Calculated properties

compound & system & theory & remark & effective coordination number (ECoN) of cation layer 7 from the higher-vacuum-level surface & effective coordination number (ECoN) of cation layer 8 from the higher-vacuum-level surface \\
\hline
t-Hf$_{0.5}$Zr$_{0.5}$O$_2$ (001) slab in vacuum (P42/nmc, 8 cation layers) & indexed with a = 3.6 Å, b = 3.6 Å, c = 5.2 Å, Hf and Zr on alternating planes, each surface with 2 × (2 F in place of one O) per 26 Å² & r2SCAN+rVV10 & not checked against measurements; it may have no barrier to the lower form; only metastable & 6.9 & 6.5 \\